First-principles data

formula; symmetry; system; functional; remark; result
MgZrSe₂; No. 194; -; SevenNet-l3i5 (machine-learned potential); -; "shear modulus (Hill average) 37.41 GPa; Young's modulus (Hill average) 97.32 GPa; elastic constant C11 126.0 GPa; elastic constant C12 59.77 GPa; elastic constant C13 51.95 GPa; elastic constant C33 154.2 GPa"
Ga3AlP2Sb2; Cmm2; +4.5% uniaxial strain along [001]; DFT-PBEsol; -; volume 24.6 Å³/atom
ordered BeTe₀.₇₅Se₀.₂₅; No. 38; -; r2SCAN+D3(BJ)-ATM; -; calculated band gap 2.16 eV
TaNb3VN5; P3m1; -; PET-OMat-S (machine-learned potential); without LO-TO splitting; highest zone-center phonon 658 cm-1